Computed values

crystal & case & method & remark & shortest bond from adsorbate Cu to surface Cu [Å] & shortest bond from adsorbate O to surface Cu [Å] & shortest bond from adsorbate C to surface Cu [Å] & longest Cu-O bond length within the adsorbate [Å] & longest O-C bond length within the adsorbate [Å] & longest C-C bond length within the adsorbate [Å] \\
\hline
Cu(hfac)2 adsorbed on Al-terminated θ-CuAl2(001) precovered with 21.9 Cu per nm² & 1.83 nm² cell, hfac: hexafluoroacetylacetonate & rev-vdW-DF2 & the surface itself rearranges; the layer rearranges into a lower form than its reference; it may split as it lands; the layer is metastable & 2.49 & 1.92 & 2.13 & 2.23 & 1.30 & 1.55 \\